Within PBE+D3(BJ), Bi5SbSe4Te5 (Cm) (-1.2% biaxial strain in the (001) plane) (remark: doubtful: the gap is so narrow that the bands may be inverted) is found to have a conduction-band effective mass of 0.19 m0.

Within PBE, MgCdZn4O6 (P3m1) is found to have a conduction-band effective mass of 0.15 m0.

Within LDA, Al3PAs2 (Imm2) (remark: doubtful) is found to have a conduction-band effective mass of 0.31 m0.

Within r2SCAN+rVV10, Pb3SeO6 (Cmcm) (at p = 1.5 GPa) is found to have a conduction-band effective mass of 0.52 m0.

ZnSiN2 (P3m1) was studied in LAK, where its conduction-band effective mass equals 0.27 m0.

Within PBEsol, CsBrF (I4/mmm) (-1.5% (001) biaxial strain) is found to have a conduction-band effective mass of 1.25 m0.

Ca2AlTaO6 (P4/mmm) was studied in PBE (remark: doubtful), where its conduction-band effective mass equals 0.41 m0.

Within PBEsol, CdInAlO4 (R3m) ((0001) plane strained biaxially by +1.5%, remaining dimensions unchanged) is found to have a conduction-band effective mass of 0.20 m0.

CsRbSn2Br6 (P4/mmm) was studied in LAK, where its conduction-band effective mass equals 0.18 m0.

Within SCAN, Mg4S3Te (Pm) (+0.75% [010] uniaxial strain) is found to have a conduction-band effective mass of 0.26 m0.

ZnGeTi2O6 (R3) (-2% biaxial strain in the (0001) plane) was studied in PBEsol, where its conduction-band effective mass equals 1.56 m0.

cubic perovskite YAlO3 (Pm-3m) was studied in SCAN, where its conduction-band effective mass equals 0.47 m0.

Mo4Se3S5 (Cm) (-2.4% (100) biaxial strain) was studied in GFN1-xTB (tight binding) (remark: doubtful: it relaxed to a cell whose proportions differ from the given one's by over 8%), where its conduction-band effective mass equals 1.07 m0.

Within PBE+D3(BJ), CdSSe4 (Pmn21) (-1.6% [100] uniaxial strain) (remark: doubtful) is found to have a conduction-band effective mass of 0.85 m0.

Within PBEsol, ZrTiO4 (P-4m2) (at 6 GPa) (remark: doubtful) is found to have a conduction-band effective mass of 0.96 m0.

Within PBE, AgAlSi2N4 (I-4) is found to have a conduction-band effective mass of 0.33 m0.

Within r²SCAN, Hf2ZrTiO8 (Cm) ((010) plane strained biaxially by -3%, remaining dimensions unchanged) is found to have a conduction-band effective mass of 0.96 m0.

Li2PbHfSe4 (Pmm2) was studied in GLLB-SC (remark: doubtful), where its conduction-band effective mass equals 0.51 m0.

Within r²SCAN, Na5LiS6 (Amm2) (-1.5% (001) biaxial strain) is found to have a conduction-band effective mass of 0.36 m0.

Within PBEsol, beta-GaAlO3 (+3% [010] uniaxial strain) is found to have a conduction-band effective mass of 0.29 m0.

Within PBEsol, NaLiCrO4 (Cmcm) is found to have a conduction-band effective mass of 5.49 m0.

Y2Sc2InGa2N7 (Imm2) (+1% (010) biaxial strain) was studied in r²SCAN (remark: doubtful), where its conduction-band effective mass equals 0.40 m0.

ZnHgS2 (P-4m2) was studied in r2SCAN+D4, where its conduction-band effective mass equals 0.11 m0.

Ge5SiN8 (F-43m) (+3% [111] uniaxial strain) was studied in PBE+D3(BJ), where its conduction-band effective mass equals 0.39 m0.